First-principles data

crystal; space group; case; functional; remark; result
defect chalcopyrite ZnAl2Te4; -; Al-on-Zn antisite, at the defect's most favorable μ limit; r2SCAN+rVV10 with HSE06 band edges; -; "formation energy with Fermi level at valence band top (charge +1) -1.17 eV; formation energy with Fermi level at valence band top (charge -1) 3.09 eV"
monoclinic ZrO2; -; interstitial Si (Si_i) diffusion, q = +4; CCSD(T) embedded in RPA+; this method missed its lab check; migration barrier (within the (1 0 0) plane) 2.51 eV
CdSn0.633Si0.367P2; I-42d; random solid solution; DFT-HSE06; -; calculated band gap 1.68 eV
wolframite-type MnWO4; -; (110) face, O-terminated, with O beneath, from the bulk band edges; r2SCAN+U; -; electron affinity 4.75 eV